First-principles data

According to r2SCAN+D3(BJ)-ATM, tetragonal AlGaSrTe4 [P4/nbm, No. 125] (remark: doubtful) has an ε(0) of 11.1. At the r2SCAN+D3(BJ) level, Al2NP [P-4m2] shows an ε(0) of 10.7. At the r²SCAN level, tetragonal SrSnO3 [I4/mcm] shows an ε(0) of 17.6. In the lab, SrSnO3 (Pnma) shows a static permittivity of 12 (ceramic). According to GGA-PBEsol, orthorhombic KCN [Pnma, No. 62] has an ε(0) of 2.7. When KCN (Fm-3m) is measured, the static permittivity is 6.15 (298 K, at 2 MHz). At the r2SCAN+D4 level, trigonal GaSiO3 [P-31m, No. 162] (+0.75% shear, axes [0001] and [11-20]) shows an ε(0) of 7.7. According to r²SCAN, scheelite-type HfSiO4 (-1.2% biaxial strain parallel to (110)) has an ε(0) of 13.7. Experiment gives unstrained HfSiO4 (amorphous) a static permittivity of 11. According to r²SCAN, tetragonal BiBa2K2Sb [P-4m2, No. 115] (-1.5% biaxial strain parallel to (100)) has an ε(0) of 9.0. At the GGA-PBEsol level, tetragonal Al2GaSc2N5 [I-4m2, No. 119] (at the lattice parameters of In2GaAl2N5) shows an ε(0) of 11.7.